crystal	symmetry	case	theory	remark	result
In2ZrF6 (indium zirconium fluoride)	C2/m, No. 12	(010) surface, 11.6 Å film	HSE06	-	mean nearest-neighbor separation 2.112 angstrom; distance between the top and bottom atomic planes of the slab 10.25 angstrom; shortest interatomic distance 1.944 angstrom
LaPdZnGe2 (lanthanum palladium zinc germanide)	I-4m2, No. 119	(100) surface, 6.3 Å film	r2SCAN	doubtful: the cell's symmetry or starting geometry may have kept it from a lower structure	mean nearest-neighbor separation 2.649 angstrom; distance between the top and bottom atomic planes of the slab 4.715 angstrom; shortest interatomic distance 2.451 angstrom
3R-AgO2Sc	-	(11-20) surface, 6.4 Å film	HSE06	-	mean nearest-neighbor separation 2.007 angstrom; distance between the top and bottom atomic planes of the slab 4.809 angstrom; shortest interatomic distance 1.968 angstrom
InSn	I41/amd	(110) surface, 3.4 Å film	r2SCAN	-	mean nearest-neighbor separation 3.018 angstrom; distance between the top and bottom atomic planes of the slab 1.214 angstrom; shortest interatomic distance 3.018 angstrom
HfNbN2 (hafnium niobium nitride)	Pbcm, No. 57	(100) surface, 12.2 Å film	r2SCAN	-	mean nearest-neighbor separation 2.175 angstrom; distance between the top and bottom atomic planes of the slab 10.60 angstrom; shortest interatomic distance 2.059 angstrom
ordered In0.5Ga0.5As	R-3m, No. 166	(11-20) surface, 5.8 Å film	r2SCAN	-	mean nearest-neighbor separation 2.615 angstrom; distance between the top and bottom atomic planes of the slab 4.393 angstrom; shortest interatomic distance 2.552 angstrom
Sr2Zn6Ga3	-	(10-10) film, about 13 Å thick (on the ordered crystal's own axes), with Al for the outermost Ga	PBEsol	-	mean nearest-neighbor separation 2.651 angstrom; vertical distance between the top and bottom atoms 11.81 angstrom; distance from a substituted site to the nearest host atom in the film 2.536 angstrom
InS2Sb3Te4	P1, No. 1	isolated sheet, 1 layer	rVV10	-	mean nearest-neighbor separation 2.740 angstrom; vertical distance between the top and bottom atoms 7.661 angstrom; unit-cell parameter a 4.251 angstrom; lattice constant b 7.297 angstrom